First-principles data

Q: What does BEEF-vdW give for La3Rh2PtSn3 (space group P31m)?
A: The average DOS within approximately ±0.4 eV of the Fermi level is 0.541 states/eV per atom.

Task: estimate the r2SCAN+D3(BJ) result for PdCuBr6 (space group C2/m, no. 12).
Answer: average DOS within approximately ±0.4 eV of the Fermi level 0.474 states/eV per atom

Q: What does r2SCAN+rVV10 give for WMoSi2 (space group P4mm, no. 99)?
A: The average DOS within approximately ±0.4 eV of the Fermi level is 0.303 states/eV per atom.

Q: What does r2SCAN give for Sb at the Ta position in AlB2-type tantalum diboride (Sb doping level: 12.5%)?
A: The average DOS within approximately ±0.4 eV of the Fermi level is 0.316 states/eV per atom.